BiInSe2 in C2 by r2SCAN → shear modulus 6 GPa, Young's modulus of elasticity 17 GPa